We ran transition-state theory on HSE06-D3(BJ)//r²SCAN+rVV10 on the etch step (*N)2(*NH)GeF + HF(g) → (*N)2GeF2···*NH2 (HF adding across the Ge-N back bond (to *NH); Ge in place of the reacting Si atom) on β-Si₃N₄(0001) slab capped with 6.0 NH₂/nm² and 6.0 NH/nm² (1.50 nm² slab model) (remark: r2SCAN+rVV10 missed its lab check on barriers; a higher saddle may lie on the way) and found that its log10 of the forward rate per vacant site (s⁻¹) from the gas at a reactant partial pressure of 1 Torr and 250 °C is -2.3, its log10 of the forward rate per vacant site (s⁻¹) from the gas at a reactant partial pressure of 1 Torr and 600 °C is -0.5, its log10 of the forward rate constant (s⁻¹) at 25 °C, starting from the adsorbed reactant is -7.1, its log10 of the forward rate constant (s⁻¹) at 250 °C, starting from the adsorbed reactant is 1.3 and its log10 of the forward rate constant (s⁻¹) at 600 °C, starting from the adsorbed reactant is 5.7.